DFT results

We ran PBEsol on r²SCAN+rVV10 geometries on the Mo(110)/w-Al0.67Sc0.33N(0001)/Mo(110) capacitor in short circuit (8 cation planes thick, ordered alloy with zigzag chains of the rarer cation, bcc Mo strained to fit the film, single domain, with 1/3 F added for each outermost cation at its top interface, polarized away from the top interface) (remark: not checked against measurements; an interface reacted; includes any change in the interface's reconstruction) and found that its energy change from the stoichiometric interface (relative to F2 at 0 K, uncorrected) is -3.36 eV per F added.